Calculated properties

monoclinic Ag2AuCuPd5Sn3 in Cm by HSE (remark: doubtful: it includes the strain energy of another functional's geometry) => alloy formation enthalpy from the Imm2 parent compounds Pd5Ag2Cu2Sn3 and Pd5Ag2Au2Sn3 -1.083 meV/atom